According to r²SCAN+rVV10, the etch step Cl2(g) → Cl (held as an anion, near the surface but with no covalent bond to it) + Cl (on the site's neighbour Si and the site's own Si), with the surface's Si-Si (the named bond) parted (the first reaction of Cl2 near the Si-Si back bond of (*Ge)(*Si)SiCl2; once the site has reacted with 1 Cl2; Ge in place of one of the site's Si neighbours) on chlorine-passivated Si(100)-2×1 surface with one chlorine atom on each dimer atom (cell area 1.18 nm²) (remark: this method missed its lab check on barriers; another bond may react more easily; includes the strain of a crowded layer) has an Ea (from the adsorbed state) of 0.87 eV, a transition state energy ETS referenced to the free reactants of 0.65 eV, a reverse barrier height of 0.40 eV and an overall activation barrier ΔE‡ (largest uphill difference between any state and a subsequent one) of 0.87 eV. At the RPBE//r²SCAN+rVV10 level, the reaction H2S(g) → SH* + H* (dissociative adsorption; SH goes to the Ge adatom and H to the Ge rest atom) at an adatom and the nearest rest atom (bare Ge and bare Ge) on bare Ge(111)-(2×2) surface with adatoms (1.66 nm² supercell) (remark: r2SCAN+rVV10 missed its lab check on barriers) shows an Ea from the adsorbed state of 0.25 eV, a relative energy of the transition state (zero = separated reactants) of 0.34 eV, an activation energy of the reverse reaction of 1.00 eV and an Ea,overall (largest energy increase from any state to a later one) of 0.34 eV. At the HSE06-D3(BJ)//r²SCAN+rVV10 level, the etch step (*Ge)2SiCl2 → the surface without it + SiCl2(g) (SiCl2 leaving; once the site has reacted with 1 HCl) on Cl-terminated Si0.5Ge0.5(100)-(2×1) with one Cl per dimer atom (at the Si that starts bonded to Cl at 2.05, Cl at 2.07, Ge at 2.40 and Ge at 2.41 Å, whose 2.41 Å bond breaks, whose 2.40 Å bond breaks, 1.22 nm² cell) (remark: r2SCAN+rVV10 missed its lab check on barriers; includes the strain of a crowded layer; one random arrangement of the alloy; the saddle may be that of another motion) shows an activation barrier of 1.95 eV, a reverse activation energy relative to the adsorbed products of 0.05 eV and an overall activation energy (maximum energy rise from any state to any later state, desorption included) of 2.82 eV. At the HSE06-D3(BJ)//r²SCAN+rVV10 level, the reaction O-WF5* + H2S → O-WF4(SH)* + HF (co-reactant's ligand exchange; following O-H* + WF6 → O-WF5* + HF; the grafted W is bonded to one O of the surface) on low-cristobalite SiO2(101) carrying 4.9 single (Q³) SiOH groups per 100 Å² (cell area 1.63 nm²) (remark: r2SCAN+rVV10 missed its lab check on barriers; a higher saddle may lie on the way) shows an activation energy Ea measured from the adsorbed state of 1.09 eV, a transition state energy ETS referenced to the non-interacting reactants of 0.65 eV, a reverse activation energy relative to the adsorbed products of 0.56 eV and an overall activation energy (maximum energy increase from any state to any later state, including desorption) of 1.09 eV.